Calculated properties

Task: estimate the HSE06@PBE result for the CsKF2(110) surface in P4/mmm, tetragonal (8.6 Å thin film).
Answer: computed smallest direct gap 6.208 eV

Q: What does DFT (PBEsol) give for a (100) film of PdNiGeSi (about 8 Å thick (on the ordered crystal's own axes), with Pt for the outermost Ge)?
A: The work function is 4.9 eV.

Q: What does DFT (PBEsol) give for CoNi3Si4 in Pmn2_1, orthorhombic?
A: The density of states within about 0.4 eV of the Fermi level is 0.287 states/eV per atom.

Task: estimate the r²SCAN+rVV10 result for a neutral Cu interstitial in Cr2F5 in C2/c (28-atom cell).
Answer: net spin moment of the cell 29 μB and largest spin moment on one atom 3.063 μB